Simulation summary

| formula | symmetry | system | functional | theoretical minimum direct band gap [eV] | experiment |
|---|---|---|---|---|---|
| MgSe<sub>2</sub>Zn | P6<sub>3</sub>mc | (10-10) surface plane, slab thickness = 3.6 Å | LDA | 2.681 | - |
| Al<sub>2</sub>O<sub>3</sub> (alumina) | R-3 | (11-20) surface plane, slab thickness = 4.8 Å | PBEsol | 3.548 | bulk Al2O3 (α, R-3c): band gap = 8.7 eV (single crystal) |